Computed values

We ran PET-OMat-S (machine-learned potential) on CeLaCo2Si2 (P4mm) (-1% biaxial strain in the (001) plane) and found that its energy relative to the unstrained cell is 1.794 meV/atom and its mean in-plane stress, positive in tension is -1.239 GPa.
We ran LDA on AlB2-type ZrB2 (P6/mmm) (+2.4% uniaxial strain along [11-20]) and found that its calculated band gap is 0.00 eV.
We ran PET-OMat-S+D3(BJ) (machine-learned potential) on trigonal InGa$_3$TeSe$_3$ (P3m1, trigonal) (+2% [11$\bar{2}$0] uniaxial strain) and found that its energy relative to the unstrained cell is 1.900 meV/atom and its uniaxial stress, positive in tension is 1.156 GPa.
We ran rev-vdW-DF2 on hexagonal WMoSe$_2$Te$_2$ (P$\bar{6}$m2, hexagonal) (under biaxial strain of -2.4% in the (0001) plane) and found that its hole mass (harmonic mean over directions) is 0.561 m_e and its mean in-plane stress, positive in tension is -4.851 GPa.
We ran PBEsol on Mg4VN4 (P-43m) and found that its elastic constant C44 is 73.62 GPa, its largest spin moment on one atom is 0.970 μB, its Poisson's ratio (Hill average) is 0.254, its longitudinal speed of sound in a polycrystal is 8.743 km/s, its transverse speed of sound in a polycrystal is 5.022 km/s and its elastic Debye temperature is 723.1 K.
We ran PBEsol on cubic LaN (Fm$\bar{3}$m, cubic) (lattice parameters set to HoN values) and found that its elastic constant C44 is 34.18 GPa, its Poisson's ratio (Hill average) is 0.389, its longitudinal speed of sound in a polycrystal is 6.468 km/s, its transverse speed of sound in a polycrystal is 2.757 km/s and its elastic Debye temperature is 385.4 K. As measured, unstrained LaN (B1, Fm-3m) has a Debye temperature of 300 K (calorimetric, computed per mole of metal atoms only, low-temperature specific heat).
When cubic Ge$_3$N$_4$ (I$\bar{4}$3d, cubic) is calculated with rev-vdW-DF2, the volume is 11.7 Å³ per atom.
When CdGeSe2 (P-6m2) is calculated with r²SCAN+rVV10, the density of states within about 0.2 eV of the Fermi level is 0.477 states/eV per atom.